Computed values

rev-vdW-DF2//r²SCAN+rVV10 gives the reaction MoCl5 → MoCl5* (between the inhibitors) at a full inhibitor layer of butylamine (bound by BuNH2 → C4H10N* + ½ H2; 5.9 per nm²), less one molecule per cell, on clean Mo(110) (1.54 nm² cell) (remark: not checked against measurements) a ΔE_r for forming the adsorbed products from the non-interacting reactants of -4.76 eV.